Formula & Space group & System & Method & Theoretical bandgap [eV] & experimental value \\
\hline
Si3C & C2/m & -0.75% biaxial strain in the (001) plane & r2SCAN-L & 0.0 & - \\
Zn2CdMg & I-4m2 & - & SOGGA11 & 0.0 & - \\
ZrSi2-type hafnium disilicide & - & +1.5% biaxial strain in the (010) plane & hybrid DFT (HSE06) & 0.0 & unstrained HfSi2 (Cmcm): band gap = 0 eV (metallic, no gap) \\
Zn5Zr & P2/m & - & hybrid DFT (HSE06) & 0.0 & - \\
orthorhombic indium orthovanadate & - & - & PBEsol+DMFT & 4.1 & - \\
Ga2Au2Te3Se & C2 & -3.6% biaxial strain in the (001) plane & hybrid DFT (HSE06) & 0.3 & - \\
CdZnMg2Te4 & I-4 & - & hybrid DFT (HSE06) & 2.5 & - \\
NaGeH & P21/m & - & OFR2 & 0.3 & - \\
InCu3S2 & C2/m & - & DFT (r2SCAN) & 0.6 & - \\
In4BiCu & P4/mmm & - & DFT (r2SCAN) & 0.0 & - \\
Al4As2PSb & I-4 & - & AM05 & 1.0 & - \\
GaNiBa & P-6m2 & - & PBEsol+DMFT & 0.0 & - \\